Simulation summary

Within PET-OMat-S (machine-learned potential), Sn replacing Ti (Sn_Ti) in Ti2CrN3 (titanium chromium nitride) [#164] (1-in-8 replacement) is found to have a substitution energy of 6.53 eV.